First-principles data

According to DFT (r2SCAN), the Mn$_4$FeGa (10-1) surface in C2/m has an E$_{surf}$ of 1.9 J m⁻². According to DFT (r2SCAN), the Cu$_3$Sn$_4$ (20-1) surface in C2/m has an E$_{surf}$ of 0.6 J m⁻². At the r2SCAN+rVV10 level, the SrIn$_3$ (10-10) surface in P6$_3$/mmc shows an E$_{surf}$ of 0.6 J m⁻². According to DFT (r2SCAN), the Ti$_7$GeO$_{16}$ (012) surface in P1 has an E$_{surf}$ of 1.0 J m⁻². According to r2SCAN+rVV10, a (10-11)-oriented surface of potassium hexafluorouranate(IV) in P-62m, no. 189 (remark: may be polar) has an E$_{surf}$ of 0.6 J m⁻². At the r2SCAN+rVV10 level, the (10-1) surface of Pb15CrS48 in Cm shows an E$_{surf}$ of 0.2 J m⁻². According to DFT (r2SCAN), the MgCu$_3$ (021) surface in Pmmn has an E$_{surf}$ of 1.4 J m⁻². At the DFT (r2SCAN) level, the MnAl$_3$ (110) surface in I4/mmm shows an E$_{surf}$ of 1.2 J m⁻².